According to DFT-r2SCAN, EuY₂F₈ [Cm] has a mean Bader atomic volume of europium of 18.1 Å3, a mean Bader atomic volume of yttrium of 11.6 Å3 and a mean Bader atomic volume of fluorine of 13.1 Å3.
According to r²SCAN+rVV10, C₈H₈Ag₂CoN₆O₁₁ [P1̄] has a mean Bader atomic volume of silver of 22.1 Å3, a mean Bader atomic volume of cobalt of 9.2 Å3, a mean Bader atomic volume of carbon of 6.3 Å3, a mean Bader atomic volume of oxygen of 16.1 Å3, a mean Bader atomic volume of nitrogen of 11.2 Å3 and a mean Bader atomic volume of hydrogen of 1.5 Å3.
According to DFT-r2SCAN, LiRu2Ga3 [Cmmm] has a mean Bader atomic volume of lithium of 3.2 Å3, a mean Bader atomic volume of ruthenium of 18.1 Å3 and a mean Bader atomic volume of gallium of 14.2 Å3.
At the DFT-r2SCAN level, CuAl [P6/mmm] shows a mean Bader atomic volume of copper of 19.1 Å3 and a mean Bader atomic volume of aluminum of 10.7 Å3.